amorphous In-Ga oxide (In:Ga = 1:1), O atom (bonded to 2 In and 1 Ga; 3.74 Å from the defect) at interstitial H (charge -1; as H on metal; nearest metals Ga at 1.7 Å, In at 2.0 Å, Ga at 3.3 Å, In at 3.3 Å and In at 3.4 Å); LAK on r²SCAN geometries (remark: such values missed their lab check; a learned potential made the glass; usually not the lowest form at this charge); C_Q(¹⁷O): 3.47 MHz
amorphous InGaZnO4 quenched at 270 K/ps, O atom (bonded to 1 In and 3 Zn at 1.97 to 2.20 Å), melt-quench model no. 4, without defects; HSE06 on r²SCAN geometries (remark: such values missed their lab check; a learned potential made the glass); C_Q(¹⁷O): 2.17 MHz
β-Si3N4(0001) with surface group densities of 6.0 nm⁻² (OH) and 6.0 nm⁻² (NH), reaction Ru(PhEt)(Et-chd) → Ru(PhEt)* + Et-chd (Ru(PhEt)(Et-chd) = (1-ethyl-1,4-cyclohexadiene)(ethylbenzene)ruthenium), 1.50 nm² surface unit cell; rev-vdW-DF2//r²SCAN+rVV10 (remark: not checked against measurements; the slab has a lower form); reaction energy from the separated reactants to the separated products: 2.27 eV
the transition state of the gas-phase ligand exchange TiI4 + SiCl4 → TiClI3 + SiCl3I, singlet path; ωB97X-D3(BJ); imaginary frequency magnitude: 59 1/cm; Σq_Hirshfeld (atoms of reactant 1): 0.09 e
Nb(110) bearing 0.8 terrace F per nm², etch step *NbOF2 + *F → NbOF3(g) (the Nb is an adatom, and takes F from the terrace), surface unit cell of 1.23 nm²; transition-state theory on RPBE//r²SCAN+rVV10 (remark: not checked against measurements; its electronic state is in doubt; the products lie above the transition state; the saddle may be that of another motion); log10 of the rate constant of the barrier-crossing step at 25 °C, with k in s⁻¹: 4.6; log10 of the rate constant of the barrier-crossing step at 250 °C, with k in s⁻¹: 8.1; log10 of the rate constant of the barrier-crossing step at 600 °C, with k in s⁻¹: 10.0
Mo(PH3)⁻ + CO⁺ ion-pair channel of gas-phase Mo(CO)(PH3) under electron impact; r²SCAN-D4//ωB97X-D3(BJ) (remark: not checked against measurements; a ground state's spin is unsure; the neutral has a lower form); minimum energy thermochemically required for the reaction at 0 K: 15.21 eV
wurtzite GaN alloyed with B at 8.33% of the cation sites, (0001) layer biaxially strained by +1%, one Ga44B4N48 quasirandom cell, no configurational averaging; LDA (remark: not checked against measurements); k_t^2: 1.7 %
vacancy-compensated Y-doped Pca2₁ Hf0.5Zr0.5O2, Y on 6.25% of cation sites and vacancies on 1.56% of O sites, ε = -1% (biaxial), (111) film, Hf15Zr15Y2O63 SQS supercell, uniform P reversal, spacer and polar layers trading places; PBEsol (remark: not checked against measurements); polarization reversal barrier: 46.6 meV per formula unit; total energy change on polarization reversal with the dopant configuration frozen: 18.8 meV per formula unit; spontaneous polarization P_s (half the switched charge along c): 51.0 μC/cm²
rutile SnO2 in P4_2/mnm, Ga(Sn), charge 0, spin 1/2, about C2v symmetry, nucleus: Ga with 6 O at 1.90 to 2.20 Å, part of the defect, 2.2 Å from the atom with the most spin; r²SCAN on HSE06 geometries; ⁶⁹Ga nuclear quadrupole coupling eQV_zz/h: -8.83 MHz; site spin magnetisation (Voronoi-cell integration): -0.007 electrons
uncovered (111) face of iridium, surface Ir atom (bonded to 9 Ir, and to Pt of the adsorbate; level with the adsorbate-free surface's top heavy atom; one of 3 alike) beside the adsorbed product of the step Pt(MeCp)Me3 → Pt(MeCp)Me2* + Me*, θ = 0.98 nm⁻²; PBEsol ΔSCF on r²SCAN+rVV10 geometries (remark: its lab check passed, but had no case like this; the product may have lower forms); iridium 4f7/2 electron binding energy below the Fermi level after calibration against a single experimental peak: 60.38 eV; XPS chemical shift of Ir 4f7/2 from the substrate component: -0.43 eV
amorphous In-Ga oxide (In:Ga = 1:2), O atom (neighbours Ga at 1.84 Å (which has 4 O), Ga at 1.85 Å (4 O), In at 2.20 Å (4 O); 3.03 Å from the defect) at an O vacancy (charge +1; the missing O was bonded to 1 In and 2 Ga; nearest metals Ga at 1.7 Å, In at 2.1 Å, Ga at 2.5 Å, In at 3.1 Å and Ga at 3.6 Å); r²SCAN (remark: not checked against measurements; a learned potential made the glass; this form is never the stable one in HSE06); A_iso(¹⁷O): -79.0 MHz; smallest-magnitude principal component of the oxygen-17 hyperfine interaction: -65.0 MHz; intermediate-magnitude principal component of the oxygen-17 hyperfine interaction: -66.0 MHz; principal ¹⁷O HFCC (largest in magnitude): -105 MHz
non-crystalline Al2O3 with 7.2 surface OH groups per square nanometer, reaction [CH3S]* + MoO2Cl2 → Cl* + [CH3S]MoO2Cl at a full inhibitor layer of methanethiol (bound by MeSH + OH* → CH3S* + H2O; 4.5 per nm²), 1.11 nm² periodic slab, gas held at 10 Pa; transition-state theory on r²SCAN+rVV10 (remark: not checked against measurements; an unconfirmed saddle; one patch of a glass that a learned potential made; the slab has a lower form; with estimated vibrations); common logarithm of the net per-site reaction rate in s⁻¹ at 250 °C, competition from other reactions ignored: 1.4; common logarithm of the net per-site reaction rate in s⁻¹ at 400 °C, competition from other reactions ignored: 1.0; common logarithm of the net per-site reaction rate in s⁻¹ at 550 °C, competition from other reactions ignored: 0.8
α-quartz SiO2(0001) with 9.7 geminal silanols per nm², etch step (*O)Si(OH)3 + H2O(g) + H2O(g) → *OH + H2O(g) + Si(OH)4(g) (H2O breaking the last Si-O back bond, with a second H2O as the proton's relay; once the site has reacted with 1 H2O), 1.44 nm² cell; rev-vdW-DF2//r²SCAN+rVV10 (remark: r2SCAN+rVV10 missed its lab check on barriers; a higher saddle may lie on the way); intrinsic activation barrier (referenced to the adsorbed reactants): 2.12 eV; E_TS (relative to separated reactants): 0.96 eV; reverse activation barrier with respect to the adsorbed final state: 1.95 eV
bare TiN(100), tricarbonyl(cycloheptatriene)molybdenum adsorbed, 1.16 nm² cell, gas at 10 Pa; transition-state theory on r²SCAN+rVV10 (remark: not checked against measurements; the adsorbed molecule has a nearly broken bond); log10 of the equilibrium fractional coverage by the intact molecule at 250 °C, ignoring reactions: 0.0
clean Si(001)-2×1, with one Ga atom just under the site, reaction Si2H6(g) → Si2H5* + H* (dissociative adsorption) at the two atoms of one dimer (bare Si and bare Si), 2.36 nm² cell; rev-vdW-DF2//r²SCAN+rVV10 (remark: not checked against measurements); binding energy before reaction (negative if bound): -0.53 eV; reaction energy with the separated reactants as the zero of energy, to the product: -2.28 eV
the reaction BH2N(C(CH3)(NCH3))(CH3)* → Me-amd* + BH2* on Cu(111), Me-amd: N,N'-dimethylacetamidinate; rev-vdW-DF2 (remark: not checked against measurements); energy of reaction with all species adsorbed separately: 1.09 eV
Mg2Ru5B4 in Pbam, r2SCAN structure, axes c < a < b; PBEsol; Sharvin conductance per unit area through the (111) plane: 0.532 ×10¹⁵ S/m²
the product complex of the gas-phase ligand exchange NbF5 + Al(CH3)3 → Nb(CH3)F4 + Al(CH3)2F, singlet; PW6B95-D3(BJ)//ωB97X-D3(BJ) (remark: not checked against measurements); ΔH(298 K) relative to separated reactants: -167.0 kJ/mol
hydroxylated m-ZrO2(-111) with 4.5 bridging OH/nm², tricarbonyl(trimethylenemethane)ruthenium adsorbed on a full inhibitor layer of acetylacetone (enol) (bound by Hacac + OH* → C5H7O2* + H2O; 3.0 per nm²), 1.33 nm² surface unit cell; r²SCAN+rVV10; shortest intermolecular H···H contact (molecule to inhibitor): 2.18 Å; vertical distance of the precursor's Ru above the undisturbed layer's highest heavy atom: 2.6 Å; Bader charge of the adsorbate: -0.01 e
amorphous mixed oxide of indium, gallium and zinc in the atomic proportions 3:1:1, In atom (neighbours O at 2.06, 2.07, 2.12, 2.12 and 2.40 Å; nearest metal Ga at 3.17 Å; 3.98 Å from the defect) at an O vacancy holding one H (charge 0; as H on metal; the missing O was bonded to 3 In and 1 Ga; nearest metals Ga at 1.6 Å, In at 2.3 Å, In at 2.5 Å, In at 3.6 Å and Ga at 3.8 Å); r²SCAN (remark: not checked against measurements; a learned potential made the glass; it may ionize in a larger cell; this method's Ga and In couplings were 30 to 70% too small in two measured radicals; the isotropic part lacks core polarization; this form is never the stable one in HSE06); isotropic hyperfine parameter a for In-115: 149 MHz; principal hyperfine parameter A_ii of ¹¹⁵In (smallest in magnitude): 145 MHz; ¹¹⁵In A-tensor principal value (middle by absolute value): 146 MHz; principal ¹¹⁵In hyperfine coupling constant of greatest magnitude: 155 MHz
Ta adatom on the Si-terminated C40 TaSi2(10-11) surface, surface atoms repositioned to the most stable arrangement identified in the cell of the ideal termination; PBEsol + transition-state theory with r²SCAN vibrations (remark: the same calculation in r2SCAN missed its lab check on pure metals' adatoms; its lowest form is Ta on Si's site plus Si adatom; a lower path may exist); decimal logarithm of the defect diffusivity in cm²/s for surface migration along [010] at 300 °C: -16.9; log10 of the surface mass-transport diffusivity δD (cm³/s) at 100 °C along [010], stoichiometric crystal: -50.9; log10 of the surface mass-transport diffusivity δD (cm³/s) at 300 °C along [010], stoichiometric crystal: -37.0; log10 of the surface mass-transport diffusivity δD (cm³/s) at 400 °C along [010], stoichiometric crystal: -33.2
Cl on O's site in amorphous In-Ga-Zn oxide (In:Ga:Zn = 5:1:3), at an O site originally bonded to Zn at 2.10 Å, In at 2.10 Å, In at 2.12 Å, In at 2.33 Å; DD-PBE0 (remark: a learned potential made the glass; not checked against measurements; one site in one model); reaction energy ΔE for V_O (charge 0) + ½Cl2 → filled site (charge +1) with E_F at the conduction band minimum (negative if favourable): -1.56 eV; reaction energy ΔE for V_O (charge +2) + ½Cl2 → filled site (charge +1) with E_F at the conduction band minimum (negative if favourable): -1.78 eV
aqueous cleavage of the Si-O bond of Si(CH3)3-OSi(OH)3 (a cluster model of a silylated oxide or low-k film) by F⁻ with NH4⁺, with 3 extra water molecules treated explicitly, 1 mol L⁻¹ preassembled etchant, via an associative pathway; ωB97M-V/SMD//B3LYP-D4 (remark: this method missed its lab check); activation free energy at 25 °C (largest rise from the reactants or any earlier minimum): 85.8 kJ/mol; log₁₀(k_TST/s⁻¹) per bond (25 °C, [preassociated etchant] = 1 M): -2.2
Al substituting for In in free-standing monolayer InSe; r²SCAN+rVV10; stable charge state at midgap Fermi level: 0.00 e
gas-phase ion-pair formation e⁻ + SiH(OEt) → Si(OEt)⁺ + H⁻ + e⁻; r²SCAN-D4//ωB97X-D3(BJ) (remark: not checked against measurements); minimum energy thermochemically required for the reaction at 0 K: 8.60 eV
the reaction SiH3SiH2SiH2* → SiH3SiH2* + SiH2* on Si-terminated NiSi2(111); rev-vdW-DF2 (remark: this method missed its lab check); reaction barrier measured from the adsorbed reactant: 0.68 eV
cubic ZnTe in F-43m, 1/2[1-10](111) slip, shuffle set, n = 2×10²⁰ cm⁻³; PBEsol on r²SCAN geometries (remark: not checked against measurements); unstable stacking fault energy γ_usf with in-plane relaxation also allowed: 581 mJ/m²
dissociative electron attachment to gas-phase HfCl2(OH) yielding Cl⁻ and HfCl(OH); r²SCAN-D4//ωB97X-D3(BJ) (remark: not checked against measurements; the spin-orbit correction may lower a closed shell slightly too much); minimum energy thermochemically required for the reaction at 0 K: 1.86 eV
free-standing HfO2 slab (parent phase: polar orthorhombic Pca21, orientation: (001), cation layers: 6), polar axis: c, cell area: 26 Å², H2O uptake: 3 per face per cell, face labels: as-cut polarization; r²SCAN+rVV10 (remark: not checked against measurements; the film left that phase as it relaxed, and what it became depends on the search); Δd_1,2/d_bulk (cation layers counted from the positive-polarization face): -8.9 %; Δd_2,3/d_bulk (cation layers counted from the positive-polarization face): 11.9 %; Δd_3,4/d_bulk (cation layers counted from the positive-polarization face): -8.8 %; Δd_4,5/d_bulk (cation layers counted from the positive-polarization face): 12.0 %; Δd_5,6/d_bulk (cation layers counted from the positive-polarization face): -8.4 %
Cl substituting for Co at the coincidence interface of Si-terminated CoSi2(111) with bcc Ta(110), area per solute 1.22 nm², surface cell ratio 5:8, relative rotation 24.7°, residual Ta strain 0.5% / -1.5%; r²SCAN (remark: not checked against measurements; an idealized interface, with no sites tried inside the Ta; the solute relaxes over 1 Å off that site); segregation energy at the most stable site, relative to a substitutional site in bulk CoSi2 (negative = favorable segregation): -0.84 eV
wurtzite Al0.67Sc0.33N with La on 12.5% of the cation sites, stress-free, one quasi-random Al26Sc16La6N48 cell, single domain; HSE06 (remark: not checked against measurements); piezoelectric tensor element e33: 2.19 C m⁻²; piezoelectric tensor element e31: -0.70 C m⁻²; piezoelectric tensor element e15: -0.38 C m⁻²; e31,f: -1.95 C m⁻²
the reaction Ta(CH3O)* → Ta* + CH3O* on N-terminated ε-TaN(10-11); optB88-vdW//rev-vdW-DF2 (remark: the same calculation in rev-vdW-DF2 missed its lab check); reaction barrier measured from the adsorbed reactant: 1.20 eV